r2SCAN run on IrCu2Al (space group F-43m) finished: density of states within about 0.2 eV of the Fermi level = 0.340 states/eV per atom, mean Fermi velocity = 7.516 10⁵ m/s, Drude plasma energy (mean over directions) = 6.635 eV, resistivity times mean free path, ρλ (mean over directions) = 9.309 10⁻¹⁶ Ω m²
LDA run on CsAgCdO2 (space group C2/m) (remark: doubtful: it includes the strain energy of another functional's geometry) finished: formation energy = -0.9 eV/atom
rVV10 run on TaWS2Se2 (space group P3m1), under biaxial strain of +2% in the (0001) plane finished: density of states within about 0.2 eV of the Fermi level = 0.480 states/eV per atom, energy relative to the unstrained cell = 11.08 meV/atom, mean in-plane stress, positive in tension = 4.182 GPa
PBEsol run on Al5N2As3 (space group Imm2) finished: calculated band gap = 0.0 eV
AM05 run on HfTa2Ru3 (space group P4/mmm) finished: density of states within about 0.2 eV of the Fermi level = 1.092 states/eV per atom
HSE06 run on Ca2Ag3Au3Ga4 (space group Imm2) finished: volume = 20 Å³/atom
PET-OMat-S (machine-learned potential) run on Mg2Pd (space group P-3m1) finished: formation energy = -0.5 eV/atom
EAM (force field) run on WMoNi2 (space group Pm) finished: bulk modulus = 156 GPa
B3PW91 run on CuInSSe (space group I212121), under uniaxial strain of -1.5% in the [001] direction finished: volume = 23 Å³/atom
PET-MAD-S 1.6 (machine-learned potential) run on MgZnSe2 (space group Pmma) finished: bulk modulus = 54 GPa
N12 run on PbCdSn2Se4 (space group Pmmm), [100]–[010] shear strain: +1.12% finished: energy relative to the unstrained cell = 0.122 meV/atom, shear stress = 0.145 GPa
PET-MAD-S 1.6+D3(BJ) (machine-learned potential) run on PbHg3Te4 (space group P-43m) finished: volume = 38 Å³/atom
LDA run on Al4N2PAs (space group Pmm2) finished: calculated band gap = 0.0 eV
PET-OMAD-S+D3(BJ) (machine-learned potential) run on Mg2Zn3SeTe4 (space group R3m) finished: shear modulus (Hill average) = 15.75 GPa, Young's modulus (Hill average) = 42.69 GPa, elastic constant C11 = 76.83 GPa, elastic constant C12 = 38.44 GPa, elastic constant C13 = 32.83 GPa, elastic constant C33 = 80.22 GPa
PBEsol run on PdCuSc2 (space group Fm-3m) finished: volume = 17 Å³/atom
rSCAN run on Hg2SnSiBi4 (space group I-4) (remark: doubtful: it includes the strain energy of another functional's geometry) finished: formation energy = 0.2 eV/atom
PBEsol run on Ga2Al3P4As (space group Imm2), under biaxial strain of +2.4% in the (010) plane finished: volume = 22 Å³/atom
SevenNet-0 (machine-learned potential) run on Mn4Fe2AlPb (space group I4/mmm) finished: transverse speed of sound in a polycrystal = 2.405 km/s, elastic Debye temperature = 338.0 K
AM05 run on Ba2SrHf3O9 (space group P-3m1) (remark: doubtful: it includes the strain energy of another functional's geometry) finished: formation energy = -3.3 eV/atom
PBEsol run on YAgAl (space group P-62m), on the lattice of YCuAl finished: phonon-limited resistivity at 300 K = 26 μΩ cm
PBEsol run on MgTaIrZn (space group F-43m) finished: bulk modulus = 178 GPa
LDA run on InGa3N4 (space group Pmm2) (remark: doubtful: it includes the strain energy of another functional's geometry) finished: formation energy = -0.8 eV/atom
HSE06 run on Ta5V (space group P4/mmm), -1.5% uniaxial strain along [110] finished: volume = 17 Å³/atom
r2SCAN run on NiGaP (space group F-43m) finished: density of states within about 0.2 eV of the Fermi level = 0.276 states/eV per atom, mean Fermi velocity = 6.167 10⁵ m/s, Drude plasma energy (mean over directions) = 4.587 eV, resistivity times mean free path, ρλ (mean over directions) = 15.32 10⁻¹⁶ Ω m²
HSE06 run on Ti8NbVCo2 (space group I4/mmm), +3% (001) biaxial strain, out-of-plane dimension fixed finished: calculated band gap = 0.0 eV
LDA run on TiNbRh4Al2 (space group Pmm2) (remark: doubtful: it includes the strain energy of another functional's geometry) finished: formation energy = -0.6 eV/atom
MACE-MPA-0 (machine-learned potential) run on Li4Cu (space group I4/mmm) finished: volume = 17 Å³/atom
HSE06 run on HfNi2Si2 (space group I4/mmm) finished: density of states within about 0.2 eV of the Fermi level = 0.339 states/eV per atom
r2SCAN run on Zr2MoPd (space group P4/mmm), at the lattice parameters of Ta2MoPd finished: density of states within about 0.2 eV of the Fermi level = 0.545 states/eV per atom, mean Fermi velocity = 3.860 10⁵ m/s, Drude plasma energy (mean over directions) = 4.461 eV, Drude plasma energy (in the basal plane) = 4.422 eV, Drude plasma energy (along c) = 4.539 eV, resistivity times mean free path, ρλ (mean over directions) = 13.38 10⁻¹⁶ Ω m²
r2SCAN run on HfZr2Ag (space group P4/mmm) finished: volume = 21 Å³/atom
HSE06 run on Li2BaSe2 (space group P-3m1) finished: calculated smallest direct gap = 3.823 eV
PBEsol run on NaCuS (space group P4/nmm) finished: volume = 16 Å³/atom